Computed values

At the optB88-vdW//rev-vdW-DF2 level, the reaction CH2CCH(CH2)O* + O* → CH2CH(O)CCH* + OH* on the Rh(100) surface (remark: the same calculation in rev-vdW-DF2 missed its lab check; a lower path, on which other bonds change too, may exist) shows an E_act vs. separately adsorbed reactants of 1.12 eV. At the rev-vdW-DF2 level, the elementary step Ir(CH2CHCH2)(CO)3* + O* ⟶ Ir(CH2CHCH2)(CO)2* + CO2* on O-precovered Ir(211) at 7.7 O per nm² (supercell area of 1.82 nm²) (remark: this method missed its lab check on clean surfaces' barriers; an adsorbed state may be short-lived; it may split as it lands; the barrier may be too high, as the path starts above the reactants' lowest state; a lower path, on which other bonds change too, may exist) shows an E_act vs. separately adsorbed reactants of 1.09 eV.